Simulation summary

Within PBE0, monoclinic magnesium metastannate (MgSnO3) in C2/m is found to have a theoretical band gap Eg of 4.33 eV. In the lab, MgSnO3 (phase not stated) shows an optical gap of 3.38 eV (film, direct allowed, spray-deposited from 1:1 Mg:Sn solution, annealed at 500 C, Tauc plot).

tetragonal FePt2Ni9 in P4/mmm (+2% strain along the [001] axis, no transverse cell relaxation) was studied in DFT-LDA, where its theoretical band gap Eg equals 0.00 eV.